Calculated properties

SnSiGeO6 (space group P1) (+0.8% biaxial strain in the (010) plane) was studied in DFT (LDA) (remark: doubtful), where its hole mass (harmonic mean over directions) equals 3.717 m_e.
Within revTPSS, Zn4Te3Se (space group P-43m) is found to have a hole mass (harmonic mean over directions) of 0.211 m_e.
Within PW91, GeSi₃O₈ (space group C2) is found to have a hole mass (harmonic mean over directions) of 2.354 m_e.
BaLa2ZrO6 (space group P21/c) (-2% uniaxial strain along [010]) was studied in DFT (PBEsol) (remark: doubtful), where its hole mass (harmonic mean over directions) equals 3.029 m_e.
Within DFT (PBE), InGa2Al2Sb5 (space group Cm) (remark: doubtful: the gap is so narrow that the bands may be inverted) is found to have a hole mass (harmonic mean over directions) of 0.047 m_e.
CsRbSc₂Se₄ (space group C2/m) (-1.5% uniaxial deformation along [001]) was studied in DFT (PBE), where its hole mass (harmonic mean over directions) equals 0.388 m_e, its energy relative to the unstrained cell equals 1.195 meV/atom and its uniaxial stress, positive in tension equals -0.845 GPa.
Within vdW-DF, anatase titanium dioxide is found to have a hole mass (harmonic mean over directions) of 1.523 m_e. Experiment gives it a hole mass of 0.8 m_e (anatase, 298 K).
WMoSe₄ (space group P-6m2) (+2% equibiaxial strain in (0001), other strain components zero) was studied in rev-vdW-DF2, where its hole mass (harmonic mean over directions) equals 0.870 m_e, its energy relative to the unstrained cell equals 10.73 meV/atom and its mean in-plane stress, positive in tension equals 4.128 GPa.
Mo₂S₃Se (space group P3m1) (sheared by +1.2% between the [11-20] and [0001] axes) was studied in DFT (LDA), where its hole mass (harmonic mean over directions) equals 0.793 m_e, its energy relative to the unstrained cell equals 0.161 meV/atom and its shear stress equals 0.250 GPa.
NaScTe₂ (space group I4/mcm) was studied in DFT (PBE), where its hole mass (harmonic mean over directions) equals 0.536 m_e.
Within rSCAN, lonsdaleite (carbon) (space group P6₃/mmc) is found to have a hole mass (harmonic mean over directions) of 0.422 m_e. As measured, C (diamond, Fd-3m) has a hole mass of 0.75 m_e (298 K).
Within DFT (PBEsol), LaScSi₂O₇ (space group C2) (remark: doubtful) is found to have a hole mass (harmonic mean over directions) of 1.957 m_e.
CaZn₂P₂ (space group P-3m1) (+1.5% equibiaxial strain in (11-20)) was studied in DFT (PBEsol), where its hole mass (harmonic mean over directions) equals 0.218 m_e, its energy relative to the unstrained cell equals 3.798 meV/atom and its mean in-plane stress, positive in tension equals 2.298 GPa.
HgMg₃S₃Se (space group P3m1) was studied in DFT (PBE), where its hole mass (harmonic mean over directions) equals 0.451 m_e, its shear modulus (Hill average) equals 17.38 GPa, its Young's modulus (Hill average) equals 46.83 GPa, its elastic constant C11 equals 76.13 GPa and its elastic constant C12 equals 42.80 GPa.
Within DFT (PBE), Ga₆P₅As (space group Cm) is found to have a hole mass (harmonic mean over directions) of 0.182 m_e.
Sc2InGaO6 (space group R3) was studied in DFT (PBEsol) (remark: doubtful), where its hole mass (harmonic mean over directions) equals 2.258 m_e.